Computed values

formula & functional & remark & nearest-neighbor Co distance at the lowest-energy site [angstrom] & height above the topmost atom of the clean surface at the most stable adsorption site [angstrom] & atoms-in-molecules (AIM) charge at the lowest-energy site [e] & absolute Hirshfeld spin moment of the adatom at its most stable site [Bohr magnetons] & ΔE_hcp-fcc [eV] \\
\hline
a single V adatom on Co(0001) & RPBE & functionals disagree on its spin & 2.24 & 1.68 & 0.67 & 2.17 & -0.195 \\